HSE06 gives the O–vacancy complex (OP–VIn) in zinc-blende indium(III) phosphide (remark: O_P–v_In(+2) can rearrange into a lower defect; O_P–v_In can rearrange into a lower defect; the host may rearrange around O_P–v_In(+2)) a net spin moment (charge +2) of 0 μB.
HSE06 predicts that P on Ge's site next to a vacancy of Ge in zinc-blende SiGe (F-43m) (an ordered alloy) (remark: P_Ge–v_Ge(0) can rearrange into a lower defect; P_Ge–v_Ge can rearrange into a lower defect) has a net spin moment (charge 0) of 1 μB.
HSE06 gives the Ca–Mg complex (CaAl–MgAl) in α-aluminium oxide (R-3c) (remark: the host may rearrange around Ca_Al–Mg_Al(+2)) a net spin moment (charge +2) of 2 μB.
HSE06 gives the As–vacancy complex (AsSi–VSi) in 4H-silicon carbide (P6_3mc) (remark: As_Si–v_Si(0) can rearrange into a lower defect; As_Si–v_Si can rearrange into a lower defect; another spin is within 0.1 eV) a net spin moment (charge 0) of 3 μB.
HSE06 predicts that the N–N complex (NO–NO) in polar orthorhombic hafnium dioxide (Pca2_1) (remark: N_O–N_O(+4) may not be converged) has a net spin moment (charge +4) of 0 μB.
HSE06 gives the Al–Sc complex (AlZr–ScZr) in baddeleyite (zirconium oxide) a net spin moment (charge -2) of 0 μB.
HSE06 gives the Al–Cl complex (AlZn–ClTe) in zinc telluride (F-43m) (remark: Al_Zn–Cl_Te(-2) can rearrange into a lower defect; the host may rearrange around Al_Zn–Cl_Te(-2); Al_Zn–Cl_Te can rearrange into a lower defect) a net spin moment (charge -2) of 0 μB.
HSE06 predicts that the Ge–Sn complex (GeSi–SnSi) in quartz (silicon dioxide) (P3_221) has a net spin moment (charge 0) of 0 μB and a net spin moment (charge -1) of 1 μB.